Calculated properties

Al₃Ag₄ in No. 1, neutral v_Ag center (site 4 of 4), 28-atom cell, Al-rich / HSE (remark: doubtful: it includes the strain energy of another functional's geometry) / E_form 0.6 eV
Fe₁₂B₅Si in No. 71, neutral Si_Fe center (14-fold site), 36-atom cell, from the pure elements / HSE (remark: doubtful: it includes the strain energy of another functional's geometry) / E_form 1.2 eV
GaTi₃C in No. 221, neutral v_Ga center, 40-atom cell, from the pure elements / PET-OMat-S (machine-learned potential) / E_form 3.5 eV
In₂PdZr in No. 123, neutral Zr_Pd center, 32-atom cell, from the pure elements / r2SCAN+SOC / E_form 1.6 eV
Al₇P₄Sb₃ in No. 146, neutral P_Sb center, 42-atom cell, from the pure elements / HSE (remark: doubtful: it includes the strain energy of another functional's geometry) / E_form -0.8 eV
Fe5Co3 in P4/mmm, neutral Co vacancy (site 1 of 2), 32-atom cell, Fe-rich / r²SCAN / E_form 1.8 eV
Sc₃As₂Te in No. 139, neutral Te_As center, 30-atom cell, from the pure elements / DFT-LDA (remark: doubtful: it includes the strain energy of another functional's geometry) / E_form 0.0 eV
B₂PAs in No. 8, neutral v_As center, under +1.2% of biaxial strain in the (10-10) plane ({211} on the underlying cubic axes), 36-atom cell, from the pure elements / DFT-LDA (remark: doubtful: it includes the strain energy of another functional's geometry) / E_form 5.6 eV
Ti3AuH3 in Pm-3n, neutral Ti-on-Au antisite, 28-atom cell, from the pure elements / HSE (remark: doubtful: it includes the strain energy of another functional's geometry) / E_form 2.0 eV
V₂Ti₃ZrSi₆ in No. 6, neutral Zr_V center (next to 8 Si, 2 Ti and 2 V), 24-atom cell, from the pure elements / r²SCAN / E_form 0.4 eV
PtGeS₂Se in No. 12, neutral v_S center (2-fold site), 30-atom cell, from the pure elements / PET-OMat-S (machine-learned potential) (remark: doubtful: it includes the strain energy of another functional's geometry) / E_form 1.5 eV
Al₂CuTi in No. 1, neutral v_Cu center, 36-atom cell, from the pure elements / PET-OMAD-S (machine-learned potential) / E_form 1.2 eV